Crystal, Space group, Case, Method, Remark, Result
Ba2AgAuSb2, P-6m2, -, HSE06 hybrid DFT, -, D(E) averaged from about 0.2 eV below to about 0.2 eV above EF 0.015 states/eV per atom
B2 TiRh, Pm-3m, -, DFT-LDA, -, D(E) averaged from about 0.2 eV below to about 0.2 eV above EF 1.375 states/eV per atom; ⟨vF⟩ 3.572 10⁵ m/s
ZnRh2NiC, P4/mmm, -, HSE06 hybrid DFT, -, D(E) averaged from about 0.2 eV below to about 0.2 eV above EF 0.084 states/eV per atom; G_VRH 103.0 GPa; modulus of elasticity (Hill average) 269.6 GPa; elastic stiffness coefficient c11 435.8 GPa; elastic stiffness coefficient c12 163.1 GPa; elastic stiffness coefficient c13 137.5 GPa
Zr2AlN, R-3m, on the lattice of Zr2InN, r2SCAN meta-GGA, -, D(E) averaged from about 0.2 eV below to about 0.2 eV above EF 0.398 states/eV per atom; ⟨vF⟩ 4.513 10⁵ m/s
TiNbGe2Si2, F222, -, HSE06 hybrid DFT, -, D(E) averaged from about 0.2 eV below to about 0.2 eV above EF 0.216 states/eV per atom
Y2IrNi3, R-3m, constrained to the Sc2IrNi3 lattice, optB88-vdW, -, D(E) averaged from about 0.2 eV below to about 0.2 eV above EF 0.823 states/eV per atom
TiCuZnAl, Pmmm, -, WC, -, D(E) averaged from about 0.2 eV below to about 0.2 eV above EF 0.700 states/eV per atom; ⟨vF⟩ 3.585 10⁵ m/s
PtRhB2, I-4m2, P = 3 GPa, OFR2, -, D(E) averaged from about 0.2 eV below to about 0.2 eV above EF 0.472 states/eV per atom; ⟨vF⟩ 4.828 10⁵ m/s
RuAgBi2O6, R3, -, WC, -, D(E) averaged from about 0.2 eV below to about 0.2 eV above EF 0.519 states/eV per atom; spin polarization around the Fermi energy -19.86 %; max. atomic spin moment ms 0.351 Bohr magnetons
Ag2RuBr6, Fm-3m, -, r2SCAN meta-GGA, not the ground state, D(E) averaged from about 0.2 eV below to about 0.2 eV above EF 0.428 states/eV per atom; spin polarization around the Fermi energy -100 %; max. atomic spin moment ms 1.369 Bohr magnetons
ZrNb2C2, R-3m, -, vdW-DF-cx, -, D(E) averaged from about 0.2 eV below to about 0.2 eV above EF 0.288 states/eV per atom
Ga5PAsSb3, R3m, constrained to the Al5PAsSb3 lattice, DFT (PBEsol), -, D(E) averaged from about 0.2 eV below to about 0.2 eV above EF 0.039 states/eV per atom